According to r2SCAN meta-GGA, Mg3Hf2Zr2 in Cmmm has a states at Fermi level with spin-orbit coupling of 0.39 per eV per atom and a cohesive energy with spin-orbit coupling of 4.00 eV/atom.